| compound | symmetry | system | theory | remark | EA [eV] |
|---|---|---|---|---|---|
| CSi₂ (1 0 0) | Imm2 | 9.7 Å thin film | PBE | - | 4.83 |
| Sn₂GeSe₆ | - | neutral V(Sn) defect in a sheet, 27-atom simulation cell | HSEsol | doubtful | 4.89 |